| Crystal | Symmetry | Case | Functional | Result |
|---|---|---|---|---|
| Fe$_{2}$Ni$_{9}$As | P4/mmm, No. 123 | - | LDA+SOC | electronic density of states near the Fermi level (within about 0.4 eV) 1.001 states/eV per atom; maximum spin magnetic moment on a single atom 2.757 μB; maximum absolute local orbital moment 0.057 μB |
| ordered Cd$_{0.25}$Zn$_{0.75}$O | R$\bar{3}$m, No. 166 | - | SevenNet-0+D3(BJ) (machine-learned potential) | lowest ω$_{opt}$(Γ) (< 0 if imaginary) 72.27 1/cm |
| CaGe$_{2}$P$_{2}$ | R$\bar{3}$m, No. 166 | under biaxial strain of -1.6% in the (0001) plane | DFT (r2SCAN) | lattice strain Δd/d$_{0}$ of the (0001) planes 1.156 % |
| Ba2HfOS3 | Immm | - | DFT (r2SCAN) | volume per atom 24.1 A^3/atom |